First-principles data

dolomite-type BaTi(BO3)2 by HSE06, of the electrons alone, at long wavelengths → birefringence 0.185, refractive index 1.875
KPaO3 (space group Pm-3m) by r2SCAN, of the electrons alone, at long wavelengths → birefringence 0.000, refractive index 2.026
Th3N4 (space group R-3m) by r2SCAN, of the electrons alone, at long wavelengths → birefringence 0.078, refractive index 2.846
NaBP2O7 (space group Aem2) by r2SCAN, of the electrons alone, at long wavelengths → birefringence 0.022, refractive index 1.444
BiAsSe3 (space group R3m) by r2SCAN, of the electrons alone, at long wavelengths → birefringence 1.260, refractive index 4.597
NaCu2NbS4 (space group P-42m) by r2SCAN, of the electrons alone, at long wavelengths → birefringence 0.557, refractive index 2.193
TaO2(CNO) (space group C2/m) by r2SCAN, of the electrons alone, at long wavelengths → birefringence 0.326, refractive index 2.062
HgAsO3 (space group P-31m) by r2SCAN, of the electrons alone → birefringence 0.315, refractive index 2.041
NaBBr4 (space group I41/a) by r2SCAN, of the electrons alone, at long wavelengths → birefringence 0.010, refractive index 1.723
half-Heusler ZrPtSn by r2SCAN, of the electrons alone, at long wavelengths → birefringence 0.000, refractive index 3.935
K3Na(SO4)2 (space group P-3m1) by HSE06, of the electrons alone, at long wavelengths → birefringence 0.010, refractive index 1.479; vs expt.: size of the birefringence = 0.006 (glaserite), refractive index = 1.493 (glaserite, at 589 nm, in the basal plane)
Li4BN2(N3) (space group Cmmm) by HSE06, of the electrons alone, at long wavelengths → birefringence 0.404, refractive index 1.636